Simulation summary

When the initial uptake of RuO4 after the inhibitor 3-hexyne (100 Pa; a full layer wherever it stays) on clean Ru(0001) compared with amorphous SiO2 with an OH density of 4.1 nm⁻² (precursor pressure of 10 Pa) is calculated with transition-state theory on rev-vdW-DF2//r2SCAN+rVV10 (no better than guessing on published processes) (remark: this method missed its lab check on sticking probabilities; first steps on ideal surfaces, not a film's selectivity; one patch of a glass that a learned potential made; the limits are for a further step that takes 1 s or no time; the slab has a lower form; this approach missed its lab check on selectivity; uptake on Ru(0001) is rough), the lower limit of log10 of the uptake rate on Ru(0001) over that on SiO2 (150 °C) is 12.2, the lower limit of log10 of the uptake rate on Ru(0001) over that on SiO2 (250 °C) is 10.6, the lower limit of log10 of the uptake rate on Ru(0001) over that on SiO2 (350 °C) is 9.4, the upper limit of log10 of the uptake rate on Ru(0001) over that on SiO2 (150 °C) is 24.7, the upper limit of log10 of the uptake rate on Ru(0001) over that on SiO2 (250 °C) is 23.0 and the upper limit of log10 of the uptake rate on Ru(0001) over that on SiO2 (350 °C) is 21.7.